First-principles data

Ga4GeSiS4 [R3m]; DFT-r2SCAN; magnetic moment per atom: 0.00 Bohr magnetons per atom
AcAuBi2 [P4/nmm]; r²SCAN+rVV10; density: 11.84 g cm⁻³; cohesion energy: 3.90 eV per atom; total DOS at the Fermi energy: 0.415 per eV per atom